DFT results

When a surface Ga atom (bonded to 4 O, and to N of the adsorbate; 1.0 Å below the adsorbate-free surface's top heavy atom) beside the adsorbed product of the step O-H* + Hf(NMe2)4 → O-Hf(NMe2)3* + HNMe2 on am-InGaZnO4 with a surface OH concentration of 6.9 per nm² (adsorbed at a surface density of 0.86 × 10¹⁴ per cm²) is calculated with HSE06 ΔSCF on r2SCAN+rVV10 geometries (remark: its lab check passed, but had no case like this; one small patch, and a learned potential made the glass; the surface is metastable, as it has a lower form; the product may have lower forms), the Ga 2p3/2 chemical shift referenced to the substrate's own Ga 2p3/2 line is 0.17 eV.